With PET-OMat-S (machine-learned potential), we obtain for trigonal Sc3N2 (P-3m1, #164) (+0.5% biaxial strain in the (0001) plane) an atomic volume of 14.4 A^3/atom.
With PBEsol, we obtain for CoAl2 (Fm-3m) an atomic volume of 14.7 A^3/atom.